- CrHf2N3 (P-3m1), +4.5% (0001) biaxial strain: rSCAN density of states within about 0.2 eV of the Fermi level 0.351 states/eV per atom, spin polarisation near the Fermi level -7.79 %, largest spin moment on one atom 1.946 μB
- Mo2W2ZrHf (Imm2): vdW-DF-C09 formation energy -0.13 eV/atom
- PtCoRu2Si8 (R-3m): PBE formation energy -0.36 eV/atom
- Sc5InN6 (C2/m), +0.5% biaxial strain in the (100) plane: PET-OMat-S (machine-learned potential) volume 11.9 Å³/atom